First-principles data

acetone adsorbed on bare Rh(111), coverage 1.01 per nm², intact / rev-vdW-DF2 / shortest bond from adsorbate C to surface Rh: 2.11 Å